strontium gold phosphide SrAuP [I41md, no. 109], (100)-oriented surface, d_slab = 4.3 Å | HSE06 | theoretical smallest direct gap: 0.716 eV
Zn2In4Se7S [Pm] | rev-vdW-DF2 | E_mix (ref. ZnIn2S4 and ZnIn2Se4, both R3m): 2.267 meV atom⁻¹
Sn2CdO2Br2 [C2/m, no. 12], isolated sheet, 1 layer thick | rVV10 | theoretical VBM–CBM gap: 2.45 eV
Ir-Cu-Al compound Ir4CuAl5 [P4/mmm, no. 123], Fe-for-Cu substitution, 1 out of 4 | PET-OMat-S (machine-learned potential) | energy of substitution: -0.49 eV
B20 TcSi | HSE06 | D(E) averaged from about 0.4 eV below to about 0.4 eV above EF: 0.492 states/eV per atom
ordered SnS0.4Se1.6 [C2/m, no. 12] | r²SCAN+D3(BJ) (remark: doubtful) | harmonic mean of the directional hole effective masses: 0.901 m0
Co4Cu5AgAl4 [P-1] | r²SCAN | D(E) averaged from about 0.4 eV below to about 0.4 eV above EF: 0.606 states/eV per atom
TiZrSiGe [Pm, no. 6], (010)-oriented surface, d_slab = 12.9 Å | r²SCAN | specific surface energy: 1.68 J/m²
CdZnO2 [P2], Y substituting for Zn (site 2 of 2), 1 in 6 | TM (remark: doubtful: it includes the strain energy of another functional's geometry) | energy of substitution: -4.36 eV
V2Nb3C2N3 [P3m1, no. 156], neutral vacancy on the N sublattice (next to 3 Nb and 3 V), 40-site supercell, all Δμ = 0 relative to the elemental phases | PBEsol | defect formation enthalpy ΔHf: 3.51 eV
Mo3TaSe7Te [P3m1, no. 156], P-for-Te substitution, 1 out of 4 | r²SCAN (remark: doubtful: the cells may differ in a second way, such as a distortion that only some of them made, so their differences needn't come from the stated change) | D(E) averaged from about 0.4 eV below to about 0.4 eV above EF: 0.298 states/eV per atom
Pb2BaF5I [P4/nmm, no. 129], (100)-oriented surface, d_slab = 12.0 Å | HISS | theoretical smallest direct gap: 4.495 eV
lanthanum yttrium sulfide LaYS2 [R-3m, no. 166] | r²SCAN | D(E) averaged from about 0.2 eV below to about 0.2 eV above EF: 0.496 states/eV per atom | avg. Fermi velocity vF: 6.442 10⁵ m/s
Yb-Cu compound YbCu2 [P63/mmc, no. 194], Au-for-Cu substitution (site 2 of 2), 12.5% Au doping | AM05 (remark: doubtful: the average over energy may be far from the value at the Fermi level itself, and can even change the other way) | D(E) averaged from about 0.4 eV below to about 0.4 eV above EF: 0.473 states/eV per atom
rubidium strontium tin selenide Rb2SrSn2Se4 [C2/m, no. 12], I-for-Se substitution (7-fold site), 1 out of 12 | HSE06 | energy of substitution: 0.67 eV
Nb-Pd-Ag compound NbPd14Ag [P4/mmm, no. 123], Fe-for-Pd substitution (site 1 of 5), 1 out of 28 | PBEsol | D(E) averaged from about 0.4 eV below to about 0.4 eV above EF: 1.023 states/eV per atom | spin polarisation near the Fermi level: -5.33 % | net spin magnetic moment per cell: 4.652 μB | largest atomic spin magnetic moment: 3.364 μB
La2SrS2F4 [I4/mmm, no. 139] | HSE06 | formation enthalpy: -3.58 eV atom⁻¹
ordered RbCl0.8I0.2 [C2/m, no. 12], (100)-oriented surface, d_slab = 20.5 Å | HSE12s (remark: doubtful: it includes the strain energy of another functional's geometry) | specific surface energy: 0.23 J/m²
vanadium hafnium niobium carbide VHfNbC3 [P3m1, no. 156], (11-20)-oriented surface, d_slab = 6.2 Å | r²SCAN | D(E) averaged from about 0.2 eV below to about 0.2 eV above EF: 0.387 states/eV per atom
strontium aluminum silicide SrAl3Si [I4mm, no. 107], neutral vacancy on the Al sublattice (4-fold site), 45-atom simulation cell | r²SCAN+SOC | D(E) averaged from about 0.4 eV below to about 0.4 eV above EF: 0.328 states/eV per atom
TiPtSi2 [Pmn21], (100) surface, 10.0 Å film | HISS+SOC | D(E) averaged from about 0.2 eV below to about 0.2 eV above EF: 0.301 states/eV per atom
Hf2CN [P4/nmm] | mBEEF | D(E) averaged from about 0.2 eV below to about 0.2 eV above EF: 0.180 states/eV per atom
Fe5Al8 [I-43m], In substituting for Al (11-fold site), 1 in 16 | PBEsol+DMFT | largest local d moment surviving at long times in the paramagnet: 1.590 μB | largest instantaneous d-shell moment m_inst: 2.180 μB
InGaPSb [Cm], Cd substituting for In (next to 1 P and 3 Sb), 1 in 9 | LDA (remark: doubtful: it includes the strain energy of another functional's geometry) | energy of substitution: 0.46 eV